Na2CoIrS4 [R-3m] / r²SCAN+rVV10 / density 5.25 g/cm^3 / decomposition energy (negative if stable) 32 meV/atom / cohesive energy E_c 4.22 eV/atom
Y2GeI2 [R3m, No. 160] / r²SCAN+rVV10 / interlayer slip barrier per unit area 1.04 meV Å⁻²
CaSnO3 [Pnma], start: r²SCAN / G0W0@r²SCAN / minimum direct gap from r²SCAN-based G₀W₀ 4.87 eV / energy difference between the lowest direct and fundamental quasiparticle gaps (G₀W₀, r²SCAN starting point) 0.11 eV
MgPd2Pb [Fm-3m] / r2SCAN meta-GGA / density 10.39 g/cm^3 / decomposition energy (negative if stable) 38 meV/atom / cohesive energy E_c 3.65 eV/atom / DOS at E_F 0.40 per eV per atom
NaYS2 [R-3m, No. 166] / r2SCAN meta-GGA / heat of formation -2.15 eV/atom
germanium (dopant: gallium, concentration: 10^19.8 atoms/cm³, growth temperature: 600 °C) / VASP (PBEsol with hybrid band edges) (remark: an upper limit) / decimal logarithm of the compensation charge density in cm⁻³ 12
GaSe, doped with 10^17.6 cm⁻³ Zn, grown at 800 °C with anion share 1 / VASP (PBEsol with hybrid band edges) (remark: in holes, at the solubility limit) / log10 of the doping limit in cm⁻³ 15.65
(001) surface of As-containing Si at +3% strain and a relative Sb chemical potential of −0.03 eV / our DFT code (r²SCAN) / surface energy per unit area 0.305 J/m² / average surface stress τ_avg 0.182 N/m / chemical-potential margin to the nearest phase boundary 1.1 eV / energy of segregation -0.457 eV
RbNaB2O4 [R32, No. 155] / r2SCAN meta-GGA / heat of formation -2.37 eV/atom
CsAlW2O8 [P-3m1, No. 164] / DD-r²SCANH with spin-orbit coupling / calculated band gap E_g 8.46 eV
KLaZrO4 [P-421m] / r2SCAN meta-GGA / density 4.92 g/cm^3 / cohesive energy E_c 6.44 eV/atom
Al2O3: α-Al2O3 with 1 Al and 1 H added, in charge state +2, structure 7f0375 / our DFT code (PBEsol) / total energy change from the initial state -2.82 eV
CsBaBiF6 [P21/m] / r2SCAN meta-GGA / density 5.50 g/cm^3 / decomposition energy (negative if stable) 20 meV/atom / cohesive energy E_c 4.37 eV/atom
beta-Zn3(BO3)(PO4) / r2SCAN meta-GGA / hydrogenic donor binding energy 98.06 meV / donor Bohr radius 7.8 Å / static dielectric constant for point-charge screening 9.9
Mg dopant in Al10Ga26N36 / VASP (HSE06 on PBE+U geometries) / E_t − E_v 0.4447 eV / E_b (hole capture) 0.00421 eV / log₁₀ of the hole capture coefficient C_p -4.68 cm³/s / peak temperature in deep level transient spectroscopy 180 K
Y2ON [P4/mmm, No. 123] / r2SCAN meta-GGA / atomic volume 14.2 Å³ per atom